DFT results

Compound, Space group, System, Theory, Result
BeAg2TiS4, I-42m, -1% [100] uniaxial strain, PET-OMat-S (machine-learned potential), mean atomic volume 20 Å³ per atom
Y2HfTi3Ir4, C222, +1.6% [100] uniaxial strain, DFT (PBEsol), density of electronic states g(E) within roughly 0.2 eV on either side of the Fermi level 0.964 states/eV per atom; ΔE vs. the undeformed cell 1.959 meV atom⁻¹; σ_uniaxial (tensile > 0) 2.054 GPa
BaSrMgB2O6, Cm, -, r2SCAN+D3(BJ), "min. optical phonon freq. at Γ (imag. as negative) 87.18 1/cm; orientationally averaged electronic relative permittivity ε_r,∞ 3.151; directionally averaged long-wavelength refractive index 1.775"
LaRhAl5, P4/mmm, -, hybrid DFT (HSE06), density of electronic states g(E) within roughly 0.2 eV on either side of the Fermi level 0.215 states/eV per atom
NbTaW, Imma, -, hybrid DFT (HSE06), ΔH_f 0.0 eV/atom
HgPbSn2Te4, P2/m, -, PET-OMAD-S (machine-learned potential), compression modulus 44 GPa
K2CuBr, Cmcm, -, DFT (LDA), mean atomic volume 32 Å³ per atom
MgPb2ZnTe4, R3m, at the lattice parameters of MgHg2ZnTe4, PBE0, calculated band-gap energy 1.6 eV